NaMn3Ir2As in P4/nmm; r²SCAN; shear elastic modulus 61 GPa; Young modulus 147 GPa